Computed values

Ti3AuAl2 (space group Cmmm), (010)-oriented surface, 5.9 Å thick film
functional: MS-PBEl
calculated E_gap: 0.00 eV

Ni3Au2CuSn6 (space group P-31m), neutral Ni antisite on the Au site (Ni_Au), supercell of 36 atoms
functional: vdW-DF-C09
near-Fermi-level density of states (DOS, window half-width ≈ 0.4 eV): 0.454 states/eV per atom

MnPd4 (space group I4/m), (001) surface, 7.8 Å film
functional: HSE06
remark: not the ground state; doubtful: it includes the strain energy of another functional's geometry
surface formation energy: 1.47 J/m^2

MgNi4O8 (space group R-3m), O-site Se (Se_O) (3-fold site), 1/16 substitution
functional: HSE06
remark: not the ground state
calculated widest DOS gap near the Fermi level EF: 1.532 eV
calculated occupied-unoccupied gap: 1.532 eV
net magnetic moment of the simulation cell (spin only): 4 Bohr magnetons
largest on-site spin moment: 1.722 Bohr magnetons

Ta2RuCoSi2 (space group R-3m), neutral Ru interstitial, 24-atom cell
functional: HISS
near-Fermi-level density of states (DOS, window half-width ≈ 0.4 eV): 0.227 states/eV per atom

NbWIrO9 (space group P3), neutral H interstitial, 36-atom cell, from the pure elements
functional: GAM
remark: doubtful: it includes the strain energy of another functional's geometry
ΔEf: -1.79 eV

ScZn2Ga (space group P4/mmm)
functional: r²SCAN
cell parameter a: 4.001 Å
c-axis length: 4.105 Å

Ta2TiO6 (space group P42/mnm), (001) surface, 8.9 Å film
functional: r²SCAN
surface formation energy: 1.63 J/m^2

HgGaSbTe (space group R3m)
functional: PBEsol
remark: without LO-TO splitting
maximum zone-center phonon frequency (no LO-TO splitting): 206 cm^-1

Sr5Tl3 (space group Fmmm), neutral Tl-site vacancy (V_Tl) (10-fold site), supercell of 32 atoms
functional: HSE06
near-Fermi-level density of states (DOS, window half-width ≈ 0.4 eV): 0.887 states/eV per atom

MAX-phase V2GaC, C-site Cl (Cl_C), 1/8 substitution
functional: HSE06
remark: doubtful: it includes the strain energy of another functional's geometry
ΔE_sub: 3.99 eV

Ti4C2GeSn (space group P-6m2), (11-20) surface, 6.2 Å film
functional: r²SCAN
average nearest-neighbor distance ⟨dNN⟩: 2.209 Å
film thickness (nucleus to nucleus): 5.231 Å
separation of the closest pair of atoms: 1.995 Å